| Formula | Symmetry | Case | Functional | Remark | Result |
|---|---|---|---|---|---|
| pentatitanium trisilicide | P6₃/mcm, hexagonal | V_Ti center, multiplicity 4, site-symmetry group 3.2 | r2SCAN + dilute-defect thermodynamics | this method missed its lab check on diffusion in compounds; uses lower magnetic states in which it wasn't relaxed | Arrhenius formation energy at 300 °C at exact stoichiometry 2.67 eV; apparent activation energy of defect formation at 300 °C for a 0.2 at.% Si excess 1.71 eV; apparent activation energy of defect formation at 300 °C for a 0.2 at.% Ti excess 3.27 eV |
| H₂O* + Cl* -> HCl* + OH* on Al/Ir-terminated IrAl (110) | - | - | rev-vdW-DF2 | not checked against measurements | ΔE of reaction with adsorbates at infinite separation 0.77 eV |
| clean ruthenium (0001) surface | - | reaction [C4H9N]H* + HfCp(NMe2)3 → [C4H9N]Hf(C5H5)(NMe2)2* + HNMe2 (HfCp(NMe2)3 = (cyclopentadienyl)tris(dimethylamido)hafnium) at a full inhibitor layer of butylamine (bound by BuNH2 → C4H10N* + ½ H2; 2.5 per nm²), A = 1.57 nm² per cell | optB88-vdW//r2SCAN+rVV10 | not checked against measurements; an unconfirmed saddle | E_TS relative to the separated reactants 0.32 eV; activation barrier relative to the adsorbed state 1.42 eV |
| the gas-phase ligand exchange MoO2Cl2 + AlH3 → MoH(O)2Cl + AlH2Cl | - | - | ωB97X-D3(BJ) | - | entropy of reaction at 298 K and 1 bar 22.4 J/(mol K); zero-point energy difference (products minus reactants) 4.2 kJ/mol |
| Rh-substituting Si at the [001] symmetric tilt Σ5 (310) grain boundary in CsCl-type RhAl | - | on the most open Rh site of the GB, 1 solute/0.84 nm² | r2SCAN | not checked against measurements; the solute relaxes over 1 Å off that site | segregation energy from substitutional solution in the RhAl bulk (negative when the solute is bound) -2.37 eV |
| additional O atom in a-TiN | - | mean across simulation boxes, uncorrected for zero-point motion | RPBE on rescaled r2SCAN geometries | not checked against measurements; a most stable site has a host atom moved to another place, and a lower one may have been missed; leaves out a cell with no converged saddle; for H in metallic glasses such barriers are mostly above the measured ones; a learned potential made the glass | activation energy for diffusion Q_d 3.32 eV |
| the reaction CH2NHCHC* → CHNHCHC* + H* on Ni(111) | - | - | harmonic transition-state theory on RPBE//rev-vdW-DF2 | - | log10 k_fwd (s⁻¹) at 200 °C 8.6; log10 k_fwd (s⁻¹) at 300 °C 9.4; log10 k_fwd (s⁻¹) at 400 °C 9.9; log10 of the site-normalized backward rate constant in s⁻¹ at unit coverages, 300 °C 8.1 |
| baddeleyite-type hafnia | - | Sn_Hf center, charge +1, spin 1/2, about C1 symmetry, nucleus: Hf with 7 O at 2.04 to 2.24 Å, 2.24 Å from the atom with the most spin | r2SCAN on HSE06 geometries | the isotropic part lacks core polarization | ¹⁷⁷Hf isotropic hyperfine parameter a_iso -13.0 MHz; axial hyperfine constant b of hafnium-177 with A∥ = a + 2b -0.56 MHz |
| gas-phase reaction InCl2(hmds) → InCl2 + hmds | - | hmds: bis(trimethylsilyl)amido | PBE0-D3(BJ) | not checked against measurements | bond dissociation enthalpy at 298 K 308.7 kJ/mol; reaction entropy at 298 K and 1 bar 206 J/(mol K) |
| the gas-phase dissociative ionization e⁻ + SnMe2(OMe) → SnMe2 + OCH3⁺ (rearranged) + 2 e⁻ | - | - | CCSD(T)//ωB97X-D3(BJ) | not checked against measurements | thermochemical threshold at 0 K 9.43 eV |
| first transition state in the aqueous cleavage of the Si-O bond of SiF3-OSi(NH2)3 (a cluster model of silicon oxynitride) by HF with H3O⁺ | - | 3 further explicit waters, etchant at 1 mol/L, its parts already together, associative path; at this point: Si-F forms and H transfer | ωB97M-V/SMD//B3LYP-D4 | - | Wiberg bond order between the central Si and the leaving O 0.77; IAO partial charge of the central Si 2.11 e; IAO partial charge of the leaving oxygen atom -1.01 e; Wiberg bond index of the forming Si–F bond 0.11 |
| gas-phase reaction CH3NCHC(CH2)OH → CH2C(OH)CHN + CH3 | - | - | a collision-limit estimate on r2SCAN-D4//PBE0-D3(BJ) with Lindemann falloff | not checked against measurements | log k upper limit (base 10, k in s⁻¹) at 300 °C and 100 Pa N₂ -8.8 |
| tetragonal (P42/nmc) HfO2 with Ce on 12.5% of the cation sites, with the dopants filling adjacent cation planes in turn, normal to the polar phase's b axis | - | stress-free, Hf28Ce4O64 cell | PBEsol | not checked against measurements | one third of the trace of the optical dielectric tensor 5.54 |
| a-TiO₂ (4.1 OH/nm²) | - | reaction O-[C3H9Si]* + HfCl4 → O-HfCl3* + [C3H9Si]Cl at a full inhibitor layer of (dimethylamino)trimethylsilane (bound by SiMe3(NMe2) + H* → SiC3H9* + C2H7N; 3.4 per nm²), A = 1.46 nm², P = 10 Pa | transition-state theory on HSE06-D3(BJ)//r2SCAN+rVV10 | not checked against measurements; from a constrained structure, not a true saddle; includes a rearrangement of the surface; one patch of a glass that a learned potential made; the top may be a constrained point on the way into the layer; with estimated vibrations | base-10 logarithm of the per-site net rate in s⁻¹ at 150 °C, assuming no competing reactions 0.4; base-10 logarithm of the per-site net rate in s⁻¹ at 250 °C, assuming no competing reactions 0.2; base-10 logarithm of the per-site net rate in s⁻¹ at 350 °C, assuming no competing reactions 0.1 |
| reaction Mo((CH3)3CN)2Cl2* → Mo((CH3)3CN)Cl2* + (CH3)3CN* on Mo(110) | - | - | RPBE//rev-vdW-DF2 | this method puts whole depositions too far uphill; a bond is so stretched that an adsorbate may be little more than its pieces | ΔE of reaction with adsorbates at infinite separation -0.51 eV |
| the reactant complex of the gas-phase oxidative addition RhCl(PF3)2 + CH3OH → RhH(CH3O)Cl(PF3)2 | - | singlet | ωB97M-V//ωB97X-D3(BJ) | not checked against measurements | 298 K enthalpy referenced to the isolated reactants -114.4 kJ/mol |